Simulation summary

crystal; case; functional; remark; gallium-71 quadrupolar coupling C_Q [MHz]
a-InGaZnO4 (cooling rate 270 K/ps); "Ga atom (bonded to 5 O; to 4 O without the defect; 2.42 Å from the defect) at an O vacancy holding one H (charge -1; as H on metal; the missing O was bonded to 2 In and 2 Ga; nearest metals Ga at 2.1 Å, In at 2.4 Å, Ga at 2.4 Å, In at 2.8 Å and In at 3.2 Å)"; HSE06 on r2SCAN geometries; "such values missed their lab check; a learned potential made the glass; it may ionize in a larger cell; metals trap two of the electrons, and in HSE06 such forms are almost never as stable as charge +1; includes a lasting rearrangement of the glass"; 21.6